Simulation summary

HgAg2GeTe4 [I-42m], (100)-oriented surface, 6.3-Å-thick slab by PBEsol → conduction band minimum below the vacuum level 4.27 eV